Calculated properties

Compound, Symmetry, Method, States at the Fermi level [per eV per atom]
orthorhombic Mg2NbIr3, "Cmmm, #65", r²SCAN, 0.19